{"formula": "surface formed by adsorbing 14.2 N per nm² on clean NiSi(010) (Miller indices in the Pnma cell whose shortest axis is b)", "case": "1.13 nm² cell", "xc": "r2SCAN+rVV10", "remark": "a rebuilt layer, which a real surface needn't reach; the starting surface has a lower form", "number of severed backbonds in the slab cell": 61}
{"formula": "initially bare Ir(100), after adsorbing 13.6 Cl per nm²", "case": "1.18 nm² cell", "xc": "r2SCAN+rVV10", "remark": "a rebuilt layer, which a real surface needn't reach", "number of severed backbonds in the slab cell": 16}
{"formula": "bare Ag(111) following oxygen adsorption, 27.8 × 10¹⁴ cm⁻² O added", "case": "0.86 nm² cell", "xc": "r2SCAN+rVV10", "remark": "a rebuilt layer, which a real surface needn't reach; the slab may be too thin", "number of severed backbonds in the slab cell": 89}
{"formula": "initially bare GaAs(110), after adsorbing 26.6 O per nm²", "case": "1.35 nm² cell", "xc": "r2SCAN+rVV10", "remark": "a rebuilt layer, which a real surface needn't reach", "number of severed backbonds in the slab cell": 45}